SnInSb in P63mc, hexagonal | HSE06 (remark: doubtful: it includes the strain energy of another functional's geometry) | ΔHf 0.02 eV per atom
CoPtZrSi2 in F222 | r²SCAN | mass density 9.156 g/cm³ | average nearest-neighbour interatomic distance 2.400 Å | lattice parameter along the a axis 5.387 Å | lattice parameter b 10.01 Å | c lattice constant 16.20 Å | mean Pt-site bond distance (CN = 8) 2.546 Å
GaAlN2 in P3m1, trigonal | PBEsol | effective mass of electrons 0.23 mₑ
NbFeSr2O6 in C2/m, monoclinic | PBEsol (remark: not the ground state) | average volume per atom 12.3 A^3/atom
IrCoNb2 in Pmn21, orthorhombic, -4.5% biaxial strain in the (010) plane | PET-MAD-S 1.6 (machine-learned potential) (remark: doubtful: it relaxed to a cell whose proportions differ from the given one's by over 8%) | energy difference ΔE with respect to the unstrained lattice 25.62 meV per atom | average of the two in-plane principal stresses (tension taken as positive) -7.000 GPa
C8H5ClN4 in P-1, triclinic, +1% biaxial strain in the (001) plane | rVV10 | directionally averaged hole effective mass (harmonic mean) 2.151 mₑ | energy difference ΔE with respect to the unstrained lattice 0.203 meV per atom | average of the two in-plane principal stresses (tension taken as positive) 0.300 GPa
Co10MoNb in R-3, rhombohedral | r²SCAN | total magnetic moment per atom 1.10 μB/atom
CoMoGe in Pnma, orthorhombic, at 6 GPa | PBEsol | electronic density of states near the Fermi level (within about 0.4 eV) 0.905 states/eV per atom
Cu2ScYO4 in P-3m1, trigonal, -3.6% biaxial strain in the (0001) plane | mBJ | effective mass of electrons 1.19 mₑ
MoCu2Se4 in Ama2, orthorhombic | rev-vdW-DF2 | electronic density of states near the Fermi level (within about 0.4 eV) 0.514 states/eV per atom | energy difference ΔE with respect to the I-42m ordered configuration 176.2 meV per atom
Si2CGe in C2/m | r²SCAN (remark: doubtful: a label or description may not fit the structure that was computed) | electronic density of states near the Fermi level (within about 0.2 eV) 0.232 states/eV per atom
GaAlMg5Ca in C2/c, monoclinic | LDA | average volume per atom 22.8 A^3/atom
Ge2H2Cl4 in P21/c, monoclinic | r2SCAN+rVV10 | average volume per atom 22.9 A^3/atom
Ti4AlGeC2 in P-6m2 | PET-OMat-S (machine-learned potential) (remark: without LO-TO splitting) | highest Γ-point phonon frequency 639 cm-1
Ni3P in I-4, -2.4% uniaxial strain along [001] | MACE-MPA-0 (machine-learned potential) | energy difference ΔE with respect to the unstrained lattice 3.162 meV per atom | uniaxial tensile stress (negative in compression) -3.921 GPa
NiPd5Co4 in P2/m, monoclinic | PET-OMat-S (machine-learned potential) | G_Hill 68.13 GPa | E_VRH 178.3 GPa | Voigt-Reuss-Hill Poisson ratio ν_VRH 0.308 | polycrystalline P-wave velocity 4.880 km s⁻¹ | polycrystalline transverse sound velocity 2.568 km s⁻¹ | Debye temperature from elastic constants 361.0 K
Al2B2P3As in P3m1, trigonal | HSE06 | lowest zone-center optical phonon frequency (negative if imaginary) 67.39 cm-1
Al3RhCu2 in P4/mmm, tetragonal | WC | electronic density of states near the Fermi level (within about 0.2 eV) 0.349 states/eV per atom
Ga4SbAs3 in P63mc, hexagonal | r²SCAN | average volume per atom 24.2 A^3/atom
Cd2SeTe in P4/nmm, tetragonal, +3% uniaxial strain along [100] | r²SCAN | average volume per atom 26.0 A^3/atom
ScSb3Se6 in R-3m, rhombohedral, +1% biaxial strain in the (0001) plane | r2SCAN+rVV10 | average volume per atom 26.9 A^3/atom
CdY2S4 in Fd-3m, cubic, on the lattice of Sc2CdS4 | PBEsol | directionally averaged hole effective mass (harmonic mean) 0.444 mₑ
Nb4Ti2ZrHfGe4 in Amm2, orthorhombic, +1% uniaxial strain along [100] | r²SCAN | electronic density of states near the Fermi level (within about 0.4 eV) 0.537 states/eV per atom | energy difference ΔE with respect to the unstrained lattice 1.502 meV per atom | uniaxial tensile stress (negative in compression) 2.779 GPa
IrCs4S4 in C2/m, monoclinic | optB88-vdW (remark: not the ground state) | largest local spin magnetic moment μ_spin 1.369 Bohr magnetons